Computed values

With r2SCAN, we obtain for Mg3Rh2PdIn3 [P-62m] a mean density of states in a window of roughly ±0.2 eV centred on E_F of 0.427 states/eV per atom.

With LDA (VWN), we obtain for Ta2V3Cu [R-3m] a mean density of states in a window of roughly ±0.2 eV centred on E_F of 1.215 states/eV per atom.

Calculations on Al1 Cu1 [P6/mmm] (+2.4% uniaxial strain along [1-100]) with PBEsol yield a mean density of states in a window of roughly ±0.2 eV centred on E_F of 0.303 states/eV per atom and a uniaxial stress (+ tensile, − compressive) of 3.080 GPa.

Calculations on L12 Pt3Ag [Pm-3m] (+1.6% uniaxial strain along [001], other dimensions held) with rVV10 (remark: doubtful) yield a mean density of states in a window of roughly ±0.2 eV centred on E_F of 1.021 states/eV per atom.

Calculations on Al1 Ga4 P1 Sb4 [R3m] with HSE06 yield a mean density of states in a window of roughly ±0.2 eV centred on E_F of 0.022 states/eV per atom.

Calculations on Mn1 Ta1 V2 [Immm] with HSE06 yield a mean density of states in a window of roughly ±0.2 eV centred on E_F of 0.442 states/eV per atom, an average band velocity magnitude at E_F of 5.617 10⁵ m/s, a shear modulus (VRH average) of 102.7 GPa, an isotropic Young's modulus in the Voigt–Reuss–Hill (VRH) scheme of 268.1 GPa, a Poisson's ratio (Voigt–Reuss–Hill average) of 0.306 and a polycrystalline longitudinal sound velocity of 5.968 km s⁻¹.

With TASK, we obtain for Co1 Pd2 Sc3 [P4/mmm] a mean density of states in a window of roughly ±0.2 eV centred on E_F of 0.474 states/eV per atom, a spin polarisation of the electronic states near the Fermi level of 0.37 % and a maximum site-projected spin moment of 1.231 μ_B.

With PBEsol, we obtain for YNi2Ga2C [P4/mmm] a mean density of states in a window of roughly ±0.2 eV centred on E_F of 0.436 states/eV per atom, a shear modulus (VRH average) of 79.36 GPa, an isotropic Young's modulus in the Voigt–Reuss–Hill (VRH) scheme of 203.2 GPa, a second-order elastic constant C11 of 271.0 GPa, a second-order elastic constant C12 of 109.9 GPa and a second-order elastic constant C13 of 94.91 GPa.

Calculations on Ag1 Cu1 Sb1 [F-43m] (-1.5% biaxial strain in the (001) plane) with BEEF-vdW yield a mean density of states in a window of roughly ±0.2 eV centred on E_F of 0.366 states/eV per atom, an average band velocity magnitude at E_F of 9.208 10⁵ m/s, a strain energy E_s of 1.729 meV per atom and an average in-plane stress (σ_xx + σ_yy)/2 (tensile > 0) of -0.975 GPa.

Calculations on Y2AlSi2 [Immm] with OFR2 yield a mean density of states in a window of roughly ±0.2 eV centred on E_F of 0.480 states/eV per atom.

Calculations on Ba1 Ga2 Pt2 Sr1 [P-3m1] with LDA+SOC yield a mean density of states in a window of roughly ±0.2 eV centred on E_F of 0.587 states/eV per atom.

Calculations on CSi2Ge2 [Cm] with HSE12s yield a mean density of states in a window of roughly ±0.2 eV centred on E_F of 0.026 states/eV per atom.